HfO2(001) (monoclinic, hydroxylated, 7.6 bridging OH/nm²), band of the O-H stretch of OH bonded to two Hf (one mode per cell) at the reacting site before the step O-H* + (O)2HfCl2* → (O)3HfCl* + HCl (earlier: HfCl4 binds at O-H and loses Cl as HCl, then the grafted group loses Cl as HCl to another O-H; one surface proton had also moved), 1.1 nm² cell by rev-vdW-DF2 (remark: such values missed their lab check in r2SCAN+rVV10) → harmonic wavenumber 3687 cm-1
β-Si3N4(0001) with 6.0 NH2 and 6.0 NH per nm², band of the Si-N stretch of NH2 bonded to Si (mixed with the motion of the slab's own bonds; 6 modes per cell) at the reacting site before the step N-MoF5* + NH3 → N-MoF4(NH2)* + HF (earlier: MoF6 binds at N-H and loses F as HF; one surface proton had also moved), 1.5 nm² cell by PBEsol (remark: such values missed their lab check in r2SCAN+rVV10; less sure, as it couples to atoms that were held) → harmonic wavenumber (intensity-weighted mean) 850 cm-1
2H-tungsten disulfide, substitutional carbon impurity at the sulfur site complexed with a tungsten vacancy, 2H polytype, at the measured lattice, charge 0, C1 symmetry, local vibrational mode: the 3rd highest of 6 by HSE06 → harmonic wavenumber 511 cm-1
hydroxylated (101) face of α-cristobalite SiO2 with 4.9 OH nm⁻² present as single silanols, band of the bend of OH bonded to Si (mixed with the Si-O stretch of OH bonded to Si; motion of the slab's own bonds; 2 modes per cell) at the reacting site before the step O-H* + SiMe3Cl → O-SiMe2Cl* + CH4, 1.6 nm² cell by PBEsol (remark: such values missed their lab check in r2SCAN+rVV10) → harmonic wavenumber (intensity-weighted mean) 992 cm-1
A-type lanthana, substitutional aluminum impurity at the lanthanum site complexed with a substitutional aluminum impurity at the lanthanum site, charge 0, Ci but nearly C2h symmetry, local vibrational mode: the 3rd highest of 7 by HSE06 at r²SCAN's lattice (remark: its lab check passed, but had no case like this) → harmonic wavenumber 714 cm-1
Ir(111) with no preadsorbed species, gain peak (mostly the antisymmetric deformation of CH3 bonded to N; the lower in wavenumber of 2 such) in the infrared difference spectrum (after less before, reacting groups only, field normal to the surface, 20 cm-1 line width) of the step Ti(NMe2)4 → Ti(NMe2)3* + NMe2*, 1.0 nm² cell by r²SCAN+rVV10 (remark: such values missed their lab check in r2SCAN+rVV10; the product may have lower forms) → harmonic wavenumber 1436 cm-1
Si0.5Ge0.5(100), with OH on each dimer's Si and H on its Ge, on alternate sides of the row, band of the antisymmetric Mo-O stretch of O bonded to Mo (one mode per cell) at the reacting site after the step O-H* + MoO2Cl2 → O-MoO2Cl* + HCl, 1.2 nm² cell by rev-vdW-DF2 (remark: one random arrangement of the alloy; the product may have lower forms) → harmonic wavenumber 929 cm-1
zinc blende ZnS, zinc vacancy complexed with the hydrogen interstitial, charge -1, C3v symmetry, local vibrational mode: the 2nd highest of 3, a bend or wag of H across its bond to S, 2-fold degenerate by PBEsol at r²SCAN's lattice → harmonic wavenumber (64-site cell, one k-point) 560 cm-1
GaAs(100)-(2×2), ending in As-S pairs, band of the As-S stretch of S bonded to As and two Ga (one mode per cell), 1.3 nm² cell by PBEsol → harmonic wavenumber 304 cm-1
otherwise H-terminated Si(110), band of the bend of SiH bonded to Ge and two Si (2 modes per cell) beside the reacting site before the step PH3(g) → PH2* + H* (at two bonded surface atoms (bare Ge and bare Ge)), 1.3 nm² cell by r²SCAN+rVV10 → harmonic wavenumber (intensity-weighted mean) 614 cm-1, harmonic wavenumber with D in place of H 454 cm-1
Ru(0001) with no preadsorbed species, band of the umbrella of CH3 bonded to C (2 modes per cell) at the reacting site after the step ZnEt* → Zn* + Et* (earlier: ZnEt2 dissociates at its bond to Et), 1.0 nm² cell by r²SCAN+rVV10 (remark: such values missed their lab check in r2SCAN+rVV10; the product may have lower forms) → harmonic wavenumber (intensity-weighted mean) 1372 cm-1, harmonic wavenumber with D in place of H 1076 cm-1
zinc blende cadmium telluride (F-43m), substitutional fluorine impurity at the tellurium site, charge -1, C2v symmetry, local vibrational mode: the 2nd highest of 2 by RPBE at r²SCAN's lattice (remark: may lie within the host's longitudinal optical band) → harmonic wavenumber (64-site cell, one k-point) 159 cm-1
diamond-cubic germanium, substitutional phosphorus dopant complexed with the oxygen interstitial, at the measured lattice, charge +1, Cs symmetry, local vibrational mode: the highest of 4, shared by the defect's O and P by r²SCAN → harmonic wavenumber 986 cm-1, harmonic wavenumber (64-site cell, one k-point) 983 cm-1, harmonic wavenumber (¹⁸O in place of ¹⁶O at the defect's O) 944 cm-1
amorphous InGaZnO4 with a surface OH density of 6.9 nm⁻², band of the O-H stretch of weakly hydrogen-bonded OH bonded to Ga and In (one mode per cell) at the reacting site before the step O-H* + O-Si(SiCl3)Cl2* → (O)2Si(SiCl3)Cl* + HCl (earlier: Si2Cl6 binds at O-H and loses Cl as HCl; SiCl3 = trichlorosilyl), 1.2 nm² cell by PBEsol (remark: such values missed their lab check in r2SCAN+rVV10; one small patch, and a learned potential made the glass) → harmonic wavenumber 3535 cm-1
sapphire (aluminum oxide), substitutional carbon impurity at the aluminum site complexed with a substitutional lanthanum impurity at the aluminum site, charge 0, C1 symmetry, local vibrational mode: the highest of 3 by r²SCAN (remark: its lab check passed, but had no case like this) → harmonic wavenumber 1300 cm-1, harmonic wavenumber (¹³C in place of ¹²C at the defect's C) 1265 cm-1, harmonic wavenumber (¹⁸O in place of ¹⁶O at an O 1.33 Å from the defect's C) 1287 cm-1
W(110), with half a layer of O in threefold hollows (2×1), band of the rock of CH3 bonded to Si (mixed with the antisymmetric Si-C stretch of CH3 bonded to Si; the 3rd highest in wavenumber of 3 such; 3 modes per cell) at the reacting site after the step SiMe3(NMe2) → SiMe3* + NMe2*, 1.1 nm² cell by rev-vdW-DF2 (remark: such values missed their lab check in r2SCAN+rVV10; the product may have lower forms) → harmonic wavenumber (intensity-weighted mean) 665 cm-1